DFT results

compound & space group & method & remark & atomic volume [Å^3/atom] \\
\hline
Pb2TiMnO6 & Fm-3m & GGA-PBEsol & not the ground state & 11.5 \\